Computed values

DFT-r2SCAN gives PtRh (#59) an E_form of 0.0 eV atom⁻¹.